DFT results

Q: What does LAK on r2SCAN geometries give for an O atom (bonded to 3 In; to 3 In and 1 Ga without the defect; 2.63 Å from the defect) at an O vacancy (charge +2; the missing O was bonded to 1 In, 1 Ga and 1 Zn; nearest metals Zn at 2.2 Å, Ga at 2.5 Å, In at 2.7 Å, Ga at 3.2 Å and In at 3.4 Å) in amorphous InGaZnO4 (cooled at 3 K/ps) (remark: such values missed their lab check; a learned potential made the glass)?
A: The quadrupole coupling C_Q of ¹⁷O is 3.88 MHz.

Task: estimate the PBE0-D4//rev-vdW-DF2 result for the sublimation 1/2 Cu2(C10H21N2)2(s) → CuC10H21N2(g) (C10H21N2 has SMILES CCC(C)N=C(C)[N-]C(C)CC) (molecular crystal, space group C2/c, 2 formula units per primitive cell, an ordered model of a disordered crystal) (remark: the same calculation in rev-vdW-DF2 missed its lab check on differences between like compounds; the crystal's structure is less sure, from a coarse mesh).
Answer: static sublimation energy (no vibrations) 273.7 kJ/mol and sublimation enthalpy at 298 K 268.0 kJ/mol